the dissociation of adsorbed Mo(NH₂)(CO)₂ into adsorbed Mo(NH)(CO)₂ and H on Mo/N-terminated β-Mo₂N(001) was studied in rev-vdW-DF2, where its N-H distance in the transition state (breaking bond) equals 1.33 Å, its magnitude of the transition state's imaginary frequency (rigid slab) equals 1113 cm-1, its net Bader charge on the adsorbate in the transition state equals -1.81 e and its zero-point correction to the forward barrier equals -0.18 eV.
the transformation of surface-bound Ti(NH)I into surface-bound Ti(HI)N on the nitrogen/titanium-terminated (100) face of TiN was studied in rev-vdW-DF2, where its N-H distance in the transition state (breaking bond) equals 2.83 Å, its I-H distance in the transition state (forming bond) equals 1.64 Å, its magnitude of the transition state's imaginary frequency (rigid slab) equals 337 cm-1, its net Bader charge on the adsorbate in the transition state equals -0.09 e and its zero-point correction to the forward barrier equals -0.13 eV.
the reaction Ta((CH3)3CNH)(NH2)* → Ta((CH3)3CNH)(NH)* + H* on N-terminated ε-TaN(10-11) was studied in rev-vdW-DF2, where its N-H distance in the transition state (breaking bond) equals 1.42 Å, its magnitude of the transition state's imaginary frequency (rigid slab) equals 1302 cm-1, its net Bader charge on the adsorbate in the transition state equals 0.14 e and its zero-point correction to the forward barrier equals -0.22 eV.
the H-transfer step from adsorbed N₂H₄ to the Ir(211) surface, N₂H₄* → NH₂NH* + H* was studied in rev-vdW-DF2, where its N-H distance in the transition state (breaking bond) equals 1.50 Å, its magnitude of the transition state's imaginary frequency (rigid slab) equals 1016 cm-1, its net Bader charge on the adsorbate in the transition state equals 0.06 e and its zero-point correction to the forward barrier equals -0.22 eV.